Simulation summary

According to DFT (PBE), Cd5Cu2 [No. 194] (+1.5% [0001] uniaxial strain) has a lattice constant a of 8.326 Å, a lattice constant c of 8.954 Å, a density of 8.515 g/cm³, a mean distance to the nearest neighbour of 2.705 Å, a shortest distance from Cu to its first shell of neighbours of 2.642 Å and a longest distance from Cu to its first shell of neighbours of 3.166 Å.

According to r2SCAN meta-GGA, GaNbO6Pb2 [No. 38] (remark: doubtful) has an electron effective mass of 2.66 electron masses.